Simulation summary

Q: What does r2SCAN+rVV10 give for a slab model of the monoclinic HfO2 (-111) surface (P21/c, free-standing, 5 cation layers) (double-sided H2O adsorption, 2 per side per 44 Å² cell) (remark: this method missed its lab check)?
A: The surface energy (mean of both faces, relative to the crystal and free H2O at 0 K) is 0.4 J/m2 and the reaction energy per H2O taken up by the bare film (negative if exothermic) is -1.567 eV.